DFT results

r²SCAN predicts that As on Ga's site near the interface of Al2O3 on As-terminated In0.5Ga0.5As(001) (2.2 Å into the In0.5Ga0.5As from interface 2, the lower As-terminated (001) face of In0.5Ga0.5As against Al2O3, at a site bonded to 4 As) (remark: one site in one model; shallow levels aren't counted) has an equilibrium charge state with EF = E_VBM of In0.5Ga0.5As of 1 e and an equilibrium charge state with EF at the conduction band edge of In0.5Ga0.5As of 0.00 e.